DFT results

## wurtzite GaN, scandium atom occupying a gallium lattice site adjacent to a nitrogen vacancy, charge +2, spin 1/2, about Cs symmetry, nucleus: Ga with 4 N at 1.92 to 1.98 Å, 6.35 Å from the atom with the most spin, mean of 2 alike
PBEsol on HSE06 geometries results
C$_Q$(⁶⁹Ga): 13.0 MHz
spin density integrated over the atom's Voronoi cell: 0.004 electrons